- SrO₂ (strontium peroxide) (Pnma, #62), Hᵢ: r2SCAN with HSE06 band edges (remark: further charges may be stable) zero phonon line (electron capture at charge 0) 2.74 eV, relaxation energy (electron capture at charge 0) 1.32 eV, mean phonon energy (electron capture at charge 0) 99 meV, lower bound on the Huang Rhys factor (electron capture at charge 0) 13.3, classical barrier to nonradiative capture (electron capture at charge 0) 0.38 eV, emission peak if radiative (electron capture at charge 0) 1.42 eV
- rock-salt lanthanum monosulfide(111) surface, outermost layer half a layer of La, subsurface S: r2SCAN+rVV10 work function 2.9 eV [expt.: LaS (phase not stated): work function = 4.15 eV (1700 K, thermionic emission)]
- barium iridium gallium phosphide BaIr₂GaP (I4mm, #107), (101) surface, outermost layer half a layer of Ba, subsurface Ir: r²SCAN work function 2.6 eV
- MgMoN2 (P63/mmc), C on N's site, in the growth that favours it most: r2SCAN with HSE06 band edges formation energy with Fermi level at valence band top (charge 0) 0.81 eV, formation energy with Fermi level at valence band top (charge -1) 0.83 eV
- beta-magnesium sulfate, C_O, Wyckoff position 8d at (0.12, 0.07, 0.34), chemical potential limit that minimizes the defect formation energy: r2SCAN with HSE06 band edges formation energy with Fermi level in mid gap 5.73 eV
- Si2N2O (Cmc21), vacancy of Si next to interstitial H: r²SCAN (remark: the host may rearrange around v_Si–H_i(0); the host may rearrange around v_Si–H_i(-1); v_Si–H_i(0) may not be converged) metastable transition level above valence band (0/-1) 1.37 eV
- ordered Ga₀.₇₅Al₀.₂₅N(101̄) surface (Cm, #8), outermost layer Ga₂N₂, subsurface GaAlN₂, from the bulk band edges: r²SCAN electron affinity 3.1 eV
- CuGaTeSe (I212121), (110) surface, ending in CuGaSe2 over CuGaTe2, from the bulk band edges: r2SCAN+rVV10 ionization potential 5.0 eV